Simulation summary

* Si:Se (Fd-3m, [Se] = 3.9×10²⁰ cm⁻³, 0.781% of Si sites), periodic array of neutral dopants, at the undoped r2SCAN lattice, no spin-orbit coupling: HSE06 on r2SCAN geometries (remark: not checked against measurements; its carriers are neither clearly free nor bound; the conduction band edge is ill-defined) E(lowest split CBM level, doped) − E_CBM(undoped) -0.245 eV, CB-edge spectral weight in the lowest split level 43 %, doping-induced shift of the second-lowest level of the split conduction band edge 0.048 eV, spectral weight of the first excited sublevel of the split conduction band minimum (CBM) 37 %, energy change from undoped to doped crystal for the third-lowest sublevel of the conduction band minimum 0.217 eV, spectral weight of the third-lowest level into which the conduction band edge splits 19 %
* C-substituted GaSb (F-43m, Sb-site dopant fraction 6.25%, dopant concentration 1.1×10²¹ cm⁻³), periodic array of neutral dopants, at the undoped r2SCAN+rVV10 lattice, no spin-orbit coupling: r2SCAN (remark: not checked against measurements) E(lowest split CBM level, doped) − E_CBM(undoped) -0.443 eV, CB-edge spectral weight in the lowest split level 80 %, doping-induced shift of the second-lowest level of the split conduction band edge 1.484 eV, spectral weight of the first excited sublevel of the split conduction band minimum (CBM) 10 %
* Ge-doped InGaZnO₄ (R3m, 25% of Zn sites substituted, 3.1×10²¹ cm⁻³), crystal with Ga and Zn in separate layers, periodic array of neutral dopants, at the undoped r2SCAN lattice, site symmetry m, no spin-orbit coupling: HSE06 on r2SCAN geometries (remark: not checked against measurements; the host is distorted throughout the cell; the conduction band edge is ill-defined) E(lowest split CBM level, doped) − E_CBM(undoped) -1.652 eV, CB-edge spectral weight in the lowest split level 38 %, doping-induced shift of the second-lowest level of the split conduction band edge 0.916 eV, spectral weight of the first excited sublevel of the split conduction band minimum (CBM) 54 %
* Si (Fd-3m) with Ti on 3.12% of the Si sites (1.5×10²¹ cm⁻³), periodic array of neutral dopants, at the undoped r2SCAN lattice, no spin-orbit coupling: TASK on r2SCAN geometries (remark: not checked against measurements) E(lowest split CBM level, doped) − E_CBM(undoped) -0.198 eV, CB-edge spectral weight in the lowest split level 52 %, doping-induced shift of the second-lowest level of the split conduction band edge 0.361 eV, spectral weight of the first excited sublevel of the split conduction band minimum (CBM) 23 %, energy change from undoped to doped crystal for the third-lowest sublevel of the conduction band minimum 0.746 eV, spectral weight of the third-lowest level into which the conduction band edge splits 14 %
* Si3Ge (P-4m2) with Te on 3.12% of the Ge sites (3.8×10²⁰ cm⁻³), ordered alloy, periodic array of neutral dopants, at the undoped r2SCAN lattice, no spin-orbit coupling: TASK on r2SCAN geometries (remark: not checked against measurements) E(lowest split CBM level, doped) − E_CBM(undoped) -0.296 eV, CB-edge spectral weight in the lowest split level 72 %, doping-induced shift of the second-lowest level of the split conduction band edge 0.252 eV, spectral weight of the first excited sublevel of the split conduction band minimum (CBM) 22 %